Calculated properties

Q: What does LAK give for GaAlAs₂ (Cm) (remark: doubtful: it includes the strain energy of another functional's geometry)?
A: The ΔHf is -0.52 eV per atom.

Q: What does PET-OMat-S (machine-learned potential) give for CrWRh₁₀ (Cm)?
A: The ΔHf is -0.10 eV per atom.

Task: estimate the r2SCAN+D3(BJ) result for Bi₂Sb₂Se₃Te₃ (R3m) (R3m-ordered, unlike-pair fraction 0%).
Answer: ΔHf -0.27 eV per atom

Q: What does r²SCAN give for SrCaZr₂O₆ (I4̄2m) (remark: doubtful: two programs disagree under PBEsol)?
A: The ΔHf is -3.61 eV per atom.

Q: What does PBEsol give for Au3NiSn3 (R-3)?
A: The ΔHf is -0.07 eV per atom.

Q: What does PBEsol give for Cu₆Hf₂TaAs₆ (P3̄1m)?
A: The ΔHf is -0.28 eV per atom.

Q: What does MS-PBEl give for Cu₃Al (P6₃/mmc)?
A: The ΔHf is -0.23 eV per atom.
As measured, Cu3Al (phase not stated) has a formation enthalpy of -16.8 kcal/mol (298 K).

Q: What does PBEsol give for In₄GaP₄As (R3m)?
A: The ΔHf is -0.21 eV per atom.

Q: What does HSE06 give for TaZnPd₆ (P6̄m2) (remark: doubtful: it includes the strain energy of another functional's geometry)?
A: The ΔHf is -0.56 eV per atom.

Task: estimate the optB88-vdW result for Si₂SbTe₂Se (Pm).
Answer: ΔHf 0.09 eV per atom

Q: What does HSE06 give for IrPtCu₃Al₅ (P4mm) (remark: doubtful: it includes the strain energy of another functional's geometry)?
A: The ΔHf is -0.56 eV per atom.

Q: What does PET-MAD-S 1.6 (machine-learned potential) give for Sc3InAl2N6 (Amm2)?
A: The ΔHf is -1.47 eV per atom.

Task: estimate the r²SCAN result for NaInSbH (P6₃mc).
Answer: ΔHf -0.29 eV per atom

Q: What does MACE-MPA-0 (machine-learned potential) give for LiLaNiSi (F4̄3m)?
A: The ΔHf is -0.42 eV per atom.

Task: estimate the PBEsol result for PbMg₇S₆Se₂ (P3m1).
Answer: ΔHf -1.21 eV per atom

Q: What does vdW-DF give for Ta₄ZnGaC₂ (P6̄m2) (remark: doubtful: it includes the strain energy of another functional's geometry)?
A: The ΔHf is -0.47 eV per atom.

Task: estimate the PBEsol result for YMn2Sn2 (I4/mmm) (remark: not the ground state).
Answer: ΔHf -0.16 eV per atom

Task: estimate the r²SCAN result for V4Ta5 (I4/mmm).
Answer: ΔHf 0.03 eV per atom

Q: What does PET-OMat-S (machine-learned potential) give for CsRbV2N4 (F-43m)?
A: The ΔHf is -0.79 eV per atom.

Q: What does LDA give for FeCo₂Sn (P4/mmm) (remark: doubtful: it relaxed to a cell whose proportions differ from the given one's by over 8%)?
A: The ΔHf is 0.04 eV per atom.

Task: estimate the HSE06 result for SrO3 (P-421m).
Answer: ΔHf -1.34 eV per atom

Task: estimate the LDA result for V₂CrMn₃ (R3̄m) (remark: doubtful: it includes the strain energy of another functional's geometry).
Answer: ΔHf -0.08 eV per atom

Task: estimate the BEEF-vdW result for Cd₅MgTe₅S (Cm) (remark: doubtful: it includes the strain energy of another functional's geometry).
Answer: ΔHf -0.40 eV per atom

Q: What does PBEsol give for RbReF6 (R-3m)?
A: The ΔHf is -2.39 eV per atom.